{"compound": "ferroelectric lithium tantalate", "space_group": "R3c", "system": "Ce on the Ta site", "method": "HSE06", "d_min(Ce–O), q = +3 [Å]": 2.08, "off-center displacement of Ce (charge state +3) [Å]": 0.20, "d_min(Ce–O), q = +1 [Å]": 2.07, "off-center displacement of Ce (charge state +1) [Å]": 0.16, "d_min(Ce–O), q = -1 [Å]": 2.12, "off-center displacement of Ce (charge state -1) [Å]": 0.04}
{"compound": "quartz-type germanium dioxide", "system": "Ce on the Ge site", "method": "r2SCAN", "d_min(Ce–O), q = -1 [Å]": 2.19, "off-center displacement of Ce (charge state -1) [Å]": 0.38}